Simulation summary

[r²SCAN+rVV10] glassy Hf2Si2O5N2, one He atom, static geometry at the minimum-energy site of one simulation cell, centre 2.55 Å from the closest atom of the guest-free glass, closest contact He···O = 2.59 Å (remark: a learned potential made the glass; a structure isn't fully relaxed): Bader effective charge of helium = -0.02 e, maximum displacement d_max of any glass atom = 0.03 Å, energy cost of deforming the glass = 0.00 eV
[r²SCAN+rVV10] glassy GeO2, one He atom, at one cell's bottleneck, in a ring of 8 Ge and 8 O atoms, centred 2.24 Å from the nearest atom of the undisturbed glass, closest contact He to O 2.38 Å, at the transition state (remark: a learned potential made the glass): Bader effective charge of helium = -0.02 e, maximum displacement d_max of any glass atom = 0.15 Å, energy cost of deforming the glass = 0.03 eV
[r²SCAN+rVV10] glassy LaAlO3, one He atom, at one cell's bottleneck, in a ring of 2 Al, 2 La and 4 O atoms, centred 1.83 Å from the nearest atom of the undisturbed glass, closest contact He to O 2.09 Å, at the transition state (remark: a learned potential made the glass; the top is approximate, as no saddle converged): Bader effective charge of helium = -0.06 e, maximum displacement d_max of any glass atom = 0.27 Å, energy cost of deforming the glass = 0.28 eV
[r²SCAN+rVV10] glassy Sc2O3, one He atom, static geometry at the minimum-energy site of one simulation cell, centre 2.48 Å from the closest atom of the guest-free glass, closest contact He···Sc = 2.49 Å (remark: a learned potential made the glass): Bader effective charge of helium = -0.04 e, maximum displacement d_max of any glass atom = 0.04 Å, energy cost of deforming the glass = 0.01 eV
[r²SCAN+rVV10] glassy Na2Si2O5, one He atom, at one cell's bottleneck, in a ring of 2 Na, 4 Si and 6 O atoms, centred 1.56 Å from the nearest atom of the undisturbed glass, closest contact He to Na 2.22 Å, at the transition state (remark: a learned potential made the glass; bonds of the glass change): Bader effective charge of helium = -0.03 e, maximum displacement d_max of any glass atom = 0.74 Å, energy cost of deforming the glass = 0.31 eV